{"compound": "bare monoclinic HfO2(001)", "system": "surface Hf atom (bonded to 6 O; 0.8 Å below the adsorbate-free surface's top heavy atom) beside intact adsorbed AlMe2Cl, coverage 0.95 per nm²", "method": "r2SCAN ΔSCF on r2SCAN+rVV10 geometries", "remark": "its lab check passed, but had no case like this; the surface is metastable, as it has a lower form; a bond of the surface opens; less sure for a transition metal in a compound", "Hf 4f7/2 chemical shift referenced to the substrate's own Hf 4f7/2 line [eV]": 0.00, "Hf 4f7/2 core-level shift excluding final-state screening, relative to the same line of the substrate [eV]": -0.14, "Hf 4f7/2 core-level shift from the substrate line (final-state part only) [eV]": 0.14}